DFT results

According to HSE06, an O vacancy with added H near the interface of SiO2 on the polar faces of GaN (1.4 Å into the amorphous SiO2 from interface 2, the N face, (000-1), of GaN against SiO2) (remark: one site in one model; includes a wider rearrangement of the stack; the passivant doesn't stay bonded at the defect; a nearby site is lower; a lower state of another sort isn't counted; not checked against measurements) has a binding energy of H relative to an interstitial H 3.9 Å into the amorphous SiO2, E_F at the valence-band maximum of GaN (positive = bound) of -1.49 eV and an E_b (>0 bound) vs. interstitial H at 3.9 Å in a-SiO2, E_F at mid-gap of GaN of -1.49 eV.